Calculated properties

According to r2SCAN, tetragonal ZrBa2S2Te2 (I4/mmm) ([001] axis strained uniaxially by +1.5%) has a mean atomic volume of 32.3 Å³/atom. According to SevenNet-0+D3(BJ) (machine-learned potential), C10H6F6N2O2 (P-1) has a ΔHf of -0.74 eV atom⁻¹. At the HSE06 level, Nb4Cu3 (P6/mmm) shows a ΔHf of 0.08 eV atom⁻¹. According to r2SCAN, tetragonal ordered HgS0.25Se0.25Te0.5 (I-4) ((100) plane strained biaxially by +1.6%) has a strain energy of 1.744 meV per atom and an average of the two in-plane principal stresses (tension taken as positive) of 0.566 GPa. According to PBEsol, cubic TaBaO3 (Pm-3m) has an electronic density of states near the Fermi level (within about 0.4 eV) of 0.235 states/eV per atom. According to LDA, monoclinic ordered ZrSi0.5Ge1.5 (C2) (with the lattice vectors of Ti2SiGe3) has an electronic density of states near the Fermi level (within about 0.2 eV) of 0.299 states/eV per atom. At the rev-vdW-DF2 level, SnC2N2S2 (P-1) shows a ΔHf of 0.06 eV atom⁻¹. At the SevenNet-0 (machine-learned potential) level, cubic TaSr6S8 (Fm-3m) (remark: without LO-TO splitting) shows a highest optical phonon frequency at Γ of 265 1/cm. According to SevenNet-l3i5 (machine-learned potential), hexagonal IrCoSi (P63/mmc) has a lowest zone-centre optic mode frequency (negative when imaginary) of -86.66 1/cm. According to PET-OMat-S (machine-learned potential), tetragonal Al4Ir5Hf (P4/mmm) ([001] axis strained uniaxially by +0.75%) has a mean atomic volume of 14.5 Å³/atom. At the LDA level, monoclinic C5H10N2Te2 (C2/c) (at 4 GPa) shows a CBM effective mass of 1.17 mₑ. At the LDA level, tetragonal CrRaS2 (P4/nmm) ((001) plane strained biaxially by +4.5%) shows a total magnetic moment per atom of 0.99 μ_B/atom.